* Ruddlesden-Popper Ba₂O₄Zr, under +1.5% shear between [001] and [100]: LDA (remark: doubtful) CBM effective mass 0.49 m0
* tetragonal lead cadmium oxide (Pb₂CdO₃) [I4/mmm]: HSE06 CBM effective mass 0.48 m0
* Sr2Cu2MgO2Se2 [I4/mmm], at 4 GPa: PBEsol CBM effective mass 0.20 m0
* Na2TlAsO4 [I-42m]: HSE06 CBM effective mass 0.67 m0
* monoclinic calcium metaniobate [C2/m]: PBEsol CBM effective mass 1.17 m0
* monoclinic lead bismuth tantalum oxide (Pb₂BiTaO₆) [C2/m], biaxially strained by -3% in the (100) plane: PBEsol (remark: doubtful) CBM effective mass 0.49 m0
* tetragonal lanthanum vanadate, -1% axial strain in the [100] direction: r²SCAN CBM effective mass 1.23 m0
* tetragonal magnesium copper fluoride (MgCu₂F₁₂) [P4̄m2], at a pressure of 0.5 GPa: r2SCAN+D3(BJ) (remark: doubtful) CBM effective mass 0.82 m0
* MgZn5Se2Te4 [P3m1], +1.2% biaxial strain in the (0001) plane: r²SCAN CBM effective mass 0.15 m0
* monoclinic ordered BiSe₁.₇₅S₀.₂₅ [Cm], -2.4% axial strain in the [010] direction: optB88-vdW (remark: doubtful: the differences between the cells may be largely numerical noise or rounding) CBM effective mass 0.21 m0
* orthorhombic barium zirconium titanium oxide (Ba₃ZrTi₂O₉) [Amm2], biaxially strained by +1% in the (001) plane: AK13 CBM effective mass 0.96 m0
* Ba2AgLiTe2F2 [P-4m2]: LDA CBM effective mass 0.29 m0
* orthorhombic zirconium trisulfide [Cmcm], +1% axial strain in the [001] direction: rev-vdW-DF2 CBM effective mass 0.78 m0
* trirutile magnesium tantalate: SCAN+rVV10 CBM effective mass 1.51 m0
* tetragonal C₈H₃₂N₄O₁₆P₄ [I4̄]: rVV10 CBM effective mass 1.02 m0
* orthorhombic magnesium molybdenum tungsten nitride (Mg₄Mo₃WN₈) [Imm2], biaxially strained by -3% in the (001) plane: MGGAC CBM effective mass 0.58 m0
* InGa5P2As4 [P3m1]: N12 (remark: doubtful: the gap is so narrow that the bands may be inverted) CBM effective mass 0.18 m0
* tetragonal Ba₃GeTe₄ [P4/mmm]: TASK CBM effective mass 0.21 m0
* triclinic C₂₀H₁₉NO₄ [P1̄], -3.6% biaxial strain parallel to (010), zero out-of-plane strain: r2SCAN+D3(BJ) (remark: doubtful) CBM effective mass 5.71 m0
* RbCaH3 [Pm-3m], +0.8% biaxial strain in the (001) plane: AK13 (remark: doubtful) CBM effective mass 0.89 m0
* Sn8TeO7 [Cm]: rev-vdW-DF2 CBM effective mass 0.68 m0
* monoclinic C₃N₆Y₂ [C2/m], biaxially strained by -1.2% in the (001) plane: SCAN CBM effective mass 0.80 m0
* rhombohedral O₆SbScY₂ [R3]: PBEsol (remark: doubtful) CBM effective mass 2.78 m0
* 2H-LiS₂Ta: r²SCAN CBM effective mass 0.50 m0
* Ag2SnCl6 [R-3]: r2SCAN+D3(BJ) CBM effective mass 0.63 m0
* monoclinic C₄Te₆ [P2₁/c]: r2SCAN+D3(BJ) CBM effective mass 0.58 m0
* Li7TaO6 [R3], +1% biaxial strain in the (10-10) plane, other dimensions held: r2SCAN-L (remark: doubtful) CBM effective mass 2.68 m0
* rhombohedral calcium nickel fluoride (CaNiF₆) [R3̄]: r2SCAN+rVV10 (remark: doubtful) CBM effective mass 4.56 m0
* trigonal BaGeO₆Os [P312]: rSCAN (remark: doubtful: the gap is so narrow that the bands may be inverted) CBM effective mass 2.63 m0
* trigonal AlO₈RbSe₂ [P3̄m1], at a pressure of 12 GPa: r²SCAN CBM effective mass 0.53 m0
* orthorhombic Ag₂HgS₂SiTe₂ [Aem2]: r²SCAN CBM effective mass 0.16 m0
* monoclinic C₃H₃BrN₂O₃ [P2₁/m], +1% biaxial strain parallel to (100), zero out-of-plane strain: rVV10 CBM effective mass 4.16 m0